First-principles data

Formula; Space group; System; Theory; Result
Nb2VW; Fm-3m, #225; -; HSE06; "mean density of states in a window of roughly ±0.2 eV centred on EF 1.054 states/eV per atom; average vF 6.095 10⁵ m/s"
Ta3Mo (101) surface; P4/nmm, #129; 9.4 Å thick film; LDA; mean density of states in a window of roughly ±0.2 eV centred on EF 0.950 states/eV per atom